{"compound": "gaseous CF2ClBr", "system": "name: bromochlorodifluoromethane", "method": "B2GP-PLYP-D3(BJ)//ωB97X-D3(BJ)", "vertical ionization energy [eV]": 11.36, "ionization energy (adiabatic) [eV]": 10.99}
{"compound": "reduced-density amorphous InGaZnO4 (ρ = 5.24 g cm⁻³)", "system": "O atom (bonded to 1 In and 2 Zn; 3.99 Å from the defect) at interstitial H (charge +1; as a hydroxyl; nearest metals Ga at 2.4 Å, Zn at 2.7 Å, Zn at 2.9 Å, Zn at 2.9 Å and Ga at 3.1 Å)", "method": "LAK on r2SCAN geometries", "remark": "such values missed their lab check; a learned potential made the glass; the sign means little, as η is near 1", "nuclear quadrupole coupling constant C_Q of ¹⁷O [MHz]": 4.66}
{"compound": "V_O with added F near the a-SiO2/a-InGaZnO4 interface", "system": "0.7 Å from interface 2 on the amorphous InGaZnO4 side", "method": "r2SCAN", "remark": "one site in one model; a lower structure may be missing; not checked against measurements", "reaction energy of passivation with F2 as the atomic reservoir, EF at midgap of amorphous InGaZnO4 (negative if exothermic) [eV]": -3.47, "passivation reaction energy with HF as source and 1/2 H2 as by-product, EF at mid-gap of amorphous InGaZnO4 (negative if exothermic) [eV]": -0.65}
{"compound": "the gas-phase dissociative electron attachment e⁻ + SiH3CH2SiH2Me → SiH3CHSiH2CH3 + H⁻", "system": "parent molecule: 1,3-disilabutane", "method": "CCSD(T)//ωB97X-D3(BJ)", "remark": "not checked against measurements", "0 K thermochemical limit for the reaction [eV]": 3.47}
{"compound": "NbN/Al0.75Y0.25N/NbN stack in short circuit ((0001)-oriented wurtzite film, Nb-terminated (111) electrodes)", "system": "8 cation layers thick, ordered alloy with minority cations in zigzag chains, rock-salt NbN strained to match the film, abrupt interfaces, single domain", "method": "RPBE on r2SCAN+rVV10 geometries", "remark": "not checked against measurements; the electrode is strained by up to 7.4%; an electrode reconstructed", "out-of-plane internal field E_int in the film (positive if parallel to the polarization) [MV/cm]": 1.6}
{"compound": "gaseous MoO2(NMe2)⁺", "system": "singlet, cation of: (dimethylamido)dioxomolybdenum", "method": "ωB97X-D3(BJ)", "molybdenum–oxygen distance (centre to ligand) [Å]": 1.659, "Mo–N separation [Å]": 1.866, "nitrogen–molybdenum–oxygen angle [deg]": 107, "∠O–Mo–O [deg]": 111}
{"compound": "gas-phase reaction AlEt3(NCMe) → AlEt3 + MeCN", "system": "NCMe: acetonitrile", "method": "PBE0-D3(BJ)", "remark": "this method missed its lab check", "bond-breaking enthalpy at 298 K [kJ mol⁻¹]": 76.2, "reaction entropy change at 298 K, 1 bar [J/(mol K)]": 142}
{"compound": "gas-phase dissociation Co(CO)(NO)(CNMe) → Co(NO)(CNMe) + CO", "system": "CNMe: methyl isocyanide", "method": "PBE0-D3(BJ)//ωB97X-D3(BJ)", "remark": "not checked against measurements", "dissociation energy at 0 K [eV]": 1.48}